DFT results

According to B3LYP-D4/C-PCM with no outer waters, [RuF3(OH)(H2O)2]⁻ in aqueous solution (doublet state, octahedral geometry) has an O–H bond length for the most positively charged H of 0.973 Å, a zero-point energy (ZPE) of 180.5 kJ mol⁻¹ and a number of atoms directly bonded to the ruthenium atom of 6.

At the PBE0-D3(BJ)//ωB97X-D3(BJ) level, the gas-phase dissociative electron attachment e⁻ + SiMe2F2 → SiMeF2⁻ + CH3 (remark: not checked against measurements) shows a reaction threshold energy from thermochemistry at 0 K of 2.56 eV.

At the HSE06 on r2SCAN geometries level, an O atom (bonded to 2 In and 1 Zn; to 3 In and 1 Zn without the defect; 2.75 Å from the defect) at an O vacancy holding one H (charge +1; as H on metal; the missing O was bonded to 2 In, 1 Ga and 1 Zn; nearest metals Ga at 1.8 Å, Zn at 2.2 Å, In at 2.6 Å, In at 2.8 Å and Ga at 3.3 Å) in amorphous InGaZnO4 generated with a cooling rate of 270 K/ps (remark: such values missed their lab check; a learned potential made the glass) shows a ¹⁷O quadrupole coupling constant (C_Q) of -3.84 MHz.

At the r2SCAN+rVV10//rev-vdW-DF2 level, the reaction MoHCl3* + H* → MoCl3* + H2* on Mo(110) (remark: this method puts whole depositions too far uphill) shows a ΔEr (each adsorbed species calculated separately) of 1.63 eV.

At the transition-state theory on ωB97M(2)//ωB97M-V level, the gas-phase reaction Ir(EtCp)(cod) + NH3 → Ir(NH2)(cod) + EtCpH (cod: 1,5-cyclooctadiene) (remark: not checked against measurements; the saddle lies below the separated products; a species has a lower, rearranged form; the barrier from the reactants' complex may be much higher) shows a log10 of the effective first-order rate constant in s⁻¹ for 100 Pa of coreactant at 200 °C of -18.7, a log10 of the effective first-order rate constant in s⁻¹ for 100 Pa of coreactant at 300 °C of -13.7 and a log10 of the effective first-order rate constant in s⁻¹ for 100 Pa of coreactant at 400 °C of -10.2.

At the HSE06 on r2SCAN+rVV10 geometries level, w-Al0.917Sc0.083N with a 180° domain wall on (10-10) (IDB* zigzag wall, one random alloy configuration, 216-site supercell) (remark: not checked against measurements) shows a domain-wall energy of 205 mJ/m² and a mean energy barrier for one-step propagation of a planar domain wall of 507 mJ/m².

According to r2SCAN meta-GGA, a complex of an interstitial fluorine atom and an interstitial oxygen atom in 4H-carborundum (4H polytype, charge +1, Cs symmetry, atom: the defect's O, with 1 C and 2 Si as neighbours) has an Einstein wavenumber ν̃_E in the stiffest direction with the remaining atoms held fixed of 925 cm⁻¹, a single-atom vibrational frequency along the axis of intermediate stiffness with all other atoms frozen of 606 cm⁻¹ and a ν̃_E (softest axis, all other atoms fixed) of 322 cm⁻¹.

According to r2SCAN meta-GGA, rhenium at the gallium position in beta-gallia in C2/m (Wyckoff position 4i, 6-fold coordinated by O, average bond length 2.00 Å) has a r_min(Re–O), charge state q = +1 of 2.01 Å and a rhenium displacement from the lattice site in the +1 charge state of 0.04 Å.

At the PBE0-D3(BJ) level, gaseous SnMe3(nPr) shows a molecular dipole of 0.27 D, an energy of the highest-lying occupied molecular orbital of -7.17 eV, a theoretical HOMO-LUMO separation of 6.85 eV, an E_ZPE of 528.1 kJ mol⁻¹, a S⦵(298 K) of 476 J/(mol K) and a harmonic wavenumber of the most intense infrared absorption of 777 cm⁻¹.

According to r2SCAN on HSE06 geometries, a boron self-interstitial in cubic boron nitride (charge 0, spin 1/2, about C2v symmetry, nucleus: B with 4 N at 1.52 to 1.57 Å, 4.51 Å from the atom with the most spin, mean of 4 alike) (remark: in a test radical the isotropic part was over 25% off the all-electron value) has an isotropic hyperfine parameter a for ¹¹B of 5.95 MHz and a b(¹¹B) (A∥ = a + 2b) of 0.73 MHz.

At the r2SCAN on r2SCAN+rVV10 geometries level, a Mo atom (in ClMoO2; bonded to 2 O and Cl, and to As of the surface) of the adsorbed product of the step MoO2Cl2 → MoO2Cl* + Cl* on bare GaAs(110) (coverage 0.74 per nm²) (remark: the product may have lower forms) shows a ground-state partial charge on Mo from Bader analysis of 2.09 e.

According to ωB97M-V/SMD//B3LYP-D4, the first transition state in the aqueous cleavage of the Si-H bond of Si(SiH3)(PH2)(OH)-H (a cluster model of silicon with phosphorus) by OH⁻ (3 further explicit waters, etchant at 1 mol/L, associative path; at this point: Si-O forms and H transfer) has a Wiberg bond index of the Si–H bond to the leaving group of 0.85, an intrinsic atomic orbital (IAO) charge on the Si center of 0.85 e, a charge of the departing H atom in the intrinsic atomic orbital basis of -0.22 e and a Wiberg bond order of the Si–O bond being formed of 0.15.

According to HSE06 hybrid DFT, a complex of nitrogen at the oxygen position and an interstitial hydrogen atom in rutile tin(IV) oxide in P4_2/mnm (lowest-energy configuration for each charge state) (remark: not checked against measurements) has a minimum principal component of the elastic dipole tensor for q = 0 (positive = expansive) of 2.9 eV, a median of the three elastic dipole tensor eigenvalues for the defect with charge 0 (positive when the crystal tends to expand) of 4.1 eV and an elastic dipole tensor, max. principal value (q = 0, > 0 for expansion) of 6.5 eV.

At the detailed balance with unit sticking on optB88-vdW//rev-vdW-DF2 level, AlH2Br adsorbed on Al-terminated Al3Ti(110) (remark: the same calculation in rev-vdW-DF2 missed its lab check on binding energies) shows a base-10 logarithm of the desorption rate constant in s⁻¹ at 200 °C of -2.3, a base-10 logarithm of the desorption rate constant in s⁻¹ at 300 °C of 1.1 and a base-10 logarithm of the desorption rate constant in s⁻¹ at 400 °C of 3.4.

At the harmonic transition-state theory on RPBE//rev-vdW-DF2 level, SiH2Cl2(ads) → SiHCl2(ads) + H(ads) on Si-terminated NiSi2(111) shows a log10 of the reverse rate constant in s⁻¹ at 300 °C, per site at unit coverages of 2.6 and a log10 of the reaction probability per incident gas molecule at 300 °C of -10.3.

At the r2SCAN+rVV10 level, a C atom (in C2H6Al; bonded to 3 H and Al; C-Al 1.96 Å) of reacted AlMe2Cl (split into C2H6Al (on O) and Cl (on Zn)) on hydroxylated (0001) surface of wurtzite ZnO with 5.6 bridging OH groups per nm² (surface coverage 0.92 nm⁻²) (remark: the slab has an unscreened polarization field; other products may be lower) shows a min. C-H bond distance of 1.09 Å, a largest bonded C–H distance of 1.10 Å and a vertical distance above the highest heavy atom of the adsorbate-free surface of 3.4 Å.